Calculated properties

amorphous Al2SiO5, reaction Si-O + H2 → Si-H + H-O of one molecule with one Si-O bond, at one 1.61 Å bond picked for a low product, with the attacked Si bonded to 4 O, and the leaving O to 1 Si and 1 Al at an angle of 113° to the bond; PBE0-D3(BJ) on r2SCAN+rVV10 geometries (remark: a learned potential made the glass; the highest of 2 saddles); calculated E$_{LUMO}$ − E$_{HOMO}$ at Γ for the TS cell: 6.66 eV
La$_{2}$Si$_{2}$O$_{7}$ (amorphous), reaction La-O + HCl → La-Cl + H-O of one molecule with one La-O bond, at one 2.43 Å bond picked for a low transition state, with the attacked La bonded to 9 O, and the leaving O to 1 Si and 2 La at angles of 103° and 110° to the bond; PBE0-D3(BJ) on r2SCAN+rVV10 geometries (remark: a learned potential made the glass; the molecule falls apart with no barrier; the attacked bond doesn't fully break); calculated Γ-point electronic gap of the cell in the reaction's final state: 6.86 eV